First-principles data

At the DFT-r2SCAN level, aluminum impurity at the CSL Σ3 (112)[1-10] symmetric tilt boundary in face-centred cubic rhodium (substituted for Rh where the boundary is most open, one solute atom per 0.71 nm² of grain boundary) (remark: this method missed its lab check) shows a segregation energy from a substitutional site in bulk Rh (negative if bound) of 0.14 eV.